Simulation summary

diffusion of the interstitial O along the Σ5 (310)[001] symmetric tilt grain boundary in fluorite NiSi2 by RPBE (remark: not checked against measurements) => segregation energy from the same defect in bulk NiSi2 (negative if bound) -1.54 eV
monoclinic As2Se3 [P2_1/c, monoclinic], calcium-for-arsenic substitution, Wyckoff position 4e, coordinated by 3 Se at 2.42 Å on average by DD-RSH-CAM (remark: this method missed its lab check) => transition level above valence band (+1/-1) 0.97 eV, transition level below conduction band (+1/-1) 1.19 eV
clean Ru(0001), surface Ru atom (bonded to 9 Ru, and to C of the adsorbate; level with the adsorbate-free surface's top heavy atom) beside intact adsorbed ZrCp(NMe2)3, coverage = 0.99/nm2 by r2SCAN ΔSCF on r2SCAN+rVV10 geometries (remark: its lab check passed, but had no case like this; partly dissociated, with a bond stretched by over 18%) => core-level Ru 3d5/2 binding energy (from the Fermi level, calibrated to one measured line) 279.57 eV, core-level Ru 3d5/2 binding-energy shift (relative to the substrate's own line) -0.43 eV, initial-state part of the Ru 3d5/2 shift (relative to the substrate's own line) -0.35 eV, final-state (screening) part of the Ru 3d5/2 shift (relative to the substrate's own line) -0.08 eV
missing Mo atom near the interface between an amorphous SiO2 overlayer and monolayer MoS2, z = 3.1 Å into the ML MoS2 from interface 1, site with 6 S nearest neighbours by HSE06+D3(BJ) (remark: one site in one model; one charge is only metastable; includes a wider rearrangement of the stack; the carrier is trapped on other atoms nearby; not converged with the cell's size; a broken-symmetry spin state; this method missed its lab check) => vertical level above valence band of monolayer MoS2 (charge -2 to -3) 2.80 eV, relaxation energy after the vertical transition (charge -2 to -3) 0.35 eV, vertical level above valence band of monolayer MoS2 (charge -3 to -2) 2.45 eV, relaxation energy after the vertical transition (charge -3 to -2) 0.00 eV, mass-weighted displacement ΔQ between the charge states (-2/-3) 3.0 amu^½ Å
initially bare Ir(100), after adsorbing 10.2 Br per nm², reaction HBr(g) → Br(surface) + 1/2 H2(g), 1.18 nm² cell by rev-vdW-DF2//r2SCAN+rVV10 (remark: r2SCAN+rVV10 missed its lab check) => mean reaction energy (from zero up to this coverage) -1.00 eV
(0001) face of beta-Si3N4 bearing 6.0 NH2 and 6.0 NH species per square nanometre, Si atom (in C2H7NSi; bonded to H and N, and to N of the surface) of the adsorbed product of the step N-SiH(NMe2)2* + H → N-SiH(NMe2)* + HNMe2 (earlier: SiH(NMe2)3 binds at N-H and loses NMe2 as HNMe2), coverage = 0.67/nm2 by r2SCAN ΔSCF on r2SCAN+rVV10 geometries (remark: its lab check passed, but had no case like this; the product may have lower forms) => core-level Si 2p3/2 binding energy (from the vacuum level of the adsorbate-free surface, calibrated to one measured line) 104.68 eV, core-level Si 2p3/2 binding-energy shift (relative to the substrate's own line) 0.01 eV, initial-state part of the Si 2p3/2 shift (relative to the substrate's own line) -0.02 eV, final-state (screening) part of the Si 2p3/2 shift (relative to the substrate's own line) 0.03 eV
ZrSi2 [Cmcm, orthorhombic], argon at an interstitial site, lowest-energy site, Ar kicks out Si and occupies its site, Ar coordinated by 2 Zr and 7 Si, host Si displaced off-lattice by r2SCAN => shortest Ar-Zr distance 2.46 Å, shortest Ar-Si distance 2.66 Å, distance of Ar from the nearest ideal Si site (a vacated one) 0.69 Å
Pb2ZrTiO6 [R3m, rhombohedral], phosphorus-for-oxygen substitution, 9b site bonded to 1 Zr, 1 Ti and 1 Pb, average bond length 2.19 Å by HSE06 => distance from the P atom to its nearest neighbour, O (charge +7) 1.54 Å, displacement of the P atom from the lattice site (charge +7) 1.08 Å